the reaction Ir(EtCp)(cod)(g) + AlH(CH3)2(g) → IrAl(s) + 17/7 cyclo[C(CCH2)CHCHCHCH](g) + 47/7 H2(g) (cod: 1,5-cyclooctadiene) was studied in rev-vdW-DF2 (remark: this method missed its lab check, putting depositions too far uphill), where its ΔE_elec of reaction equals 5.69 eV, its Gibbs free energy of reaction at 200 °C and 1 bar partial pressure of each gas equals -0.23 eV, its Gibbs free energy of reaction at 300 °C and 1 bar partial pressure of each gas equals -1.18 eV and its Gibbs free energy of reaction at 400 °C and 1 bar partial pressure of each gas equals -2.15 eV.
Within RPBE//rev-vdW-DF2, the reaction Ni(iPr-dad)2(g) + Si2H6(g) → NiSi2(s) + iPr-dad(g) + CH3CHCH2(g) + CH2CCH2(g) + 2 HCN(g) + 5 H2(g) (iPr-dad: 1,4-diisopropyl-1,4-diazabutadiene) (remark: this method missed its lab check, putting depositions too far uphill) is found to have a ΔE_elec of reaction of 3.30 eV, a Gibbs free energy of reaction at 200 °C and 1 bar partial pressure of each gas of -3.24 eV, a Gibbs free energy of reaction at 300 °C and 1 bar partial pressure of each gas of -4.41 eV and a Gibbs free energy of reaction at 400 °C and 1 bar partial pressure of each gas of -5.58 eV.